Calculations on an In atom (in C2H6In; bonded to 2 C, and to 2 Co of the surface) of the adsorbed product of the step InMe3 → InMe2* + Me* on pristine Co(0001) (areal coverage of 1.19 per square nanometer) with r²SCAN+rVV10 (remark: the product may have lower forms) yield a bond length d(In-C) of 2.18 Å, a shortest In(adsorbate)–Co(surface) bond length of 2.64 Å, a maximum bond length r<sub>max</sub>(In–Co_surf) of 2.66 Å and a height h above the top non-H atom of the adsorbate-free slab of 2.3 Å.

Calculations on an In atom (in CH3In; bonded to C, and to 2 N of the surface) of reacted InMe3 (split into CH3In (on N) and 2 × CH3 (on Si)) on pristine (10-10) facet of β-phase Si<sub>3</sub>N<sub>4</sub> (areal coverage of 0.76 per square nanometer) with r²SCAN+rVV10 (remark: other products may be lower) yield a bond length d(In-C) of 2.12 Å, a distance from adsorbate In to the bonded surface N atom of 2.09 Å and a height h above the top non-H atom of the adsorbate-free slab of 1.5 Å.